Simulation summary

With r2SCAN+rVV10, we obtain for CaBi2S4 [Cmcm] an elastic constant (C44) of 22.2 GPa, an elastic constant (C55) of 14.9 GPa and an elastic constant (C66) of 45.0 GPa.

Calculations on HfAgAuZn [F-43m] with DFT (r2SCAN) yield an elastic constant (C11) of 148 GPa, an elastic constant (C12) of 139 GPa and an elastic constant (C44) of 60.0 GPa.

Calculations on MgAgAl [Imma] with DFT (r2SCAN) yield an elastic constant (C11) of 150 GPa, an elastic constant (C12) of 30.3 GPa, an elastic constant (C13) of 60.2 GPa, an elastic constant (C22) of 164 GPa, an elastic constant (C23) of 57.1 GPa and an elastic constant (C33) of 132 GPa.

With DFT (r2SCAN), we obtain for TaCoGe [Pnma] an elastic constant (C44) of 119 GPa, an elastic constant (C55) of 127 GPa and an elastic constant (C66) of 156 GPa.